{"formula": "monoclinic Ca2MgMoO6", "sg": "C2/m, #12", "xc": "HSE06", "calculated bandgap [eV]": 3.71}
{"formula": "monoclinic LaY2ScS4", "sg": "P2/m, #10", "xc": "HSE06", "calculated bandgap [eV]": 0.00}
{"formula": "C7H16N2O", "sg": "P21212", "xc": "HSE06", "calculated bandgap [eV]": 6.29}
{"formula": "orthorhombic CdAsP", "sg": "I2_12_12_1, #24", "xc": "HSE06", "calculated bandgap [eV]": 1.14}
{"formula": "triclinic Co(PO4)(OH)", "sg": "P-1, #2", "xc": "HSE06", "calculated bandgap [eV]": 2.04}
{"formula": "triclinic C18H9N5", "sg": "P-1, #2", "xc": "r2SCAN+rVV10", "calculated bandgap [eV]": 1.70}
{"formula": "tetragonal MgZrAu2", "sg": "P4/mmm, #123", "xc": "r²SCAN", "calculated bandgap [eV]": 0.00}
{"formula": "tetragonal bismuth titanate", "sg": "I4/mmm, #139", "experimental value": "Bi4Ti3O12 (phase not stated): band gap 3.1 eV", "xc": "HSE06", "calculated bandgap [eV]": 2.84}
{"formula": "rhombohedral Na3Tl3CoO8", "sg": "R-3m, #166", "xc": "r²SCAN", "calculated bandgap [eV]": 0.44}
{"formula": "tetragonal KSrAsO4·8H2O", "sg": "I4_1md, #109", "xc": "HSE06", "calculated bandgap [eV]": 6.34}
{"formula": "tetragonal NaAgRhF6", "sg": "P4_2nm, #102", "xc": "HSE06", "calculated bandgap [eV]": 0.80}
{"formula": "tetragonal Y2MnAgC", "sg": "P4/mmm, #123", "xc": "r²SCAN", "calculated bandgap [eV]": 0.00}
{"formula": "monoclinic Rb2Na2CeO4", "sg": "C2/m, #12", "xc": "HSE06", "calculated bandgap [eV]": 3.70}
{"formula": "monoclinic BaTc(PO4)2", "sg": "C2/m, #12", "xc": "HSE06", "calculated bandgap [eV]": 3.37}
{"formula": "cubic Zr2Co6C", "sg": "Fm-3m, #225", "xc": "r²SCAN", "calculated bandgap [eV]": 0.00}
{"formula": "orthorhombic Ho2UN4", "sg": "Pbam, #55", "xc": "HSE06", "remark": "4f levels left out", "calculated bandgap [eV]": 2.32}